First-principles data

Ni2AuIn3 [Cccm] by PBE => electronic density of states near the Fermi level (within about 0.4 eV) 0.445 states/eV per atom
ZrTiN₂ [Cmmm, orthorhombic], +1% isotropic strain within the (010) plane by PBEsol => electronic density of states near the Fermi level (within about 0.4 eV) 0.388 states/eV per atom, strain energy E_s 3.384 meV per atom, mean in-plane stress (negative in compression) 5.226 GPa
Ti₄Ta₃VC₈ [C2/m, monoclinic], [001] axis strained uniaxially by -2.4% by r2SCAN (remark: doubtful: the average over energy may be far from the value at the Fermi level itself, and can even change the other way) => electronic density of states near the Fermi level (within about 0.4 eV) 0.322 states/eV per atom
BaW₆O₁₈ [P6mm, hexagonal], +3% isotropic strain within the (0001) plane by PBEsol => electronic density of states near the Fermi level (within about 0.4 eV) 0.181 states/eV per atom, mean in-plane stress (negative in compression) 12.27 GPa
Ta₆NbC₇ [R3̄m, rhombohedral], at a pressure of 9 GPa by LAK => electronic density of states near the Fermi level (within about 0.4 eV) 0.294 states/eV per atom
TaNb2CN2 [C2/m], at 12 GPa by PBEsol => electronic density of states near the Fermi level (within about 0.4 eV) 0.407 states/eV per atom
Nb₆C₅ [C2/m, monoclinic], in the unit cell of Mo₆C₅ by WC => electronic density of states near the Fermi level (within about 0.4 eV) 0.323 states/eV per atom
Al₃B₅P₈ [P3m1, trigonal], in the unit cell of Al₃B₅As₈ by PBE+D3(BJ) => electronic density of states near the Fermi level (within about 0.4 eV) 0.284 states/eV per atom
Ti8C5 [R-3m], -3.6% biaxial strain in the (0001) plane by r2SCAN => electronic density of states near the Fermi level (within about 0.4 eV) 0.475 states/eV per atom
AuCu5Sn6 [P-3m1], at 4 GPa by r2SCAN => electronic density of states near the Fermi level (within about 0.4 eV) 0.292 states/eV per atom
W₃MoSi₈ [P2/m, monoclinic] by PBEsol => electronic density of states near the Fermi level (within about 0.4 eV) 0.126 states/eV per atom
InAu3O2 [Pmma] by PBE (remark: doubtful: the average over energy may be far from the value at the Fermi level itself, and can even change the other way) => electronic density of states near the Fermi level (within about 0.4 eV) 0.183 states/eV per atom
HfNi6Ge3Si3 [P-6m2] by PBE => electronic density of states near the Fermi level (within about 0.4 eV) 0.556 states/eV per atom
Ti6Ni7Ga16 [Fm-3m] by PBE => electronic density of states near the Fermi level (within about 0.4 eV) 0.431 states/eV per atom
GeSi₉C₂ [Cm, monoclinic], -1.5% isotropic strain within the (010) plane by AM05 => electronic density of states near the Fermi level (within about 0.4 eV) 0.114 states/eV per atom
HfTaO₄ [P2₁/c, monoclinic] by PBE (remark: doubtful) => electronic density of states near the Fermi level (within about 0.4 eV) 0.454 states/eV per atom
Co₂AgPd [P6̄m2, hexagonal] by PBEsol => electronic density of states near the Fermi level (within about 0.4 eV) 1.155 states/eV per atom, spin polarisation in the vicinity of the Fermi level -74.07 %, largest atomic spin magnetic moment 1.917 μB
Ru₆MoSi₆ [P6/mmm, hexagonal] by PBEsol (remark: doubtful: the average over energy may be far from the value at the Fermi level itself, and can even change the other way) => electronic density of states near the Fermi level (within about 0.4 eV) 0.668 states/eV per atom
NbW₃Se₈ [Pmm2, orthorhombic], [100] axis strained uniaxially by -2% by r2SCAN+D3(BJ) => electronic density of states near the Fermi level (within about 0.4 eV) 0.245 states/eV per atom, strain energy E_s 5.070 meV per atom, σ_uniaxial (tensile > 0) -3.942 GPa
W₂Mo₂GeSi₇ [P4mm, tetragonal] by revTPSS => electronic density of states near the Fermi level (within about 0.4 eV) 0.120 states/eV per atom
Ti3C2Si [P63/mmc], -3% biaxial strain in the (0001) plane by PBE => electronic density of states near the Fermi level (within about 0.4 eV) 0.316 states/eV per atom, strain energy E_s 28.83 meV per atom, mean in-plane stress (negative in compression) -13.17 GPa
WMo₂N₃ [P3̄m1, trigonal], -1.6% isotropic strain within the (0001) plane by vdW-DF-cx => electronic density of states near the Fermi level (within about 0.4 eV) 0.463 states/eV per atom
ThCo₃ [R3̄m, rhombohedral], +1% isotropic strain within the (0001) plane by r2SCAN => electronic density of states near the Fermi level (within about 0.4 eV) 1.133 states/eV per atom, spin polarisation in the vicinity of the Fermi level -59.24 %, largest atomic spin magnetic moment 1.417 μB
Ti₃Mo₃Al₂C₄ [P3m1, trigonal] by r2SCAN => electronic density of states near the Fermi level (within about 0.4 eV) 0.475 states/eV per atom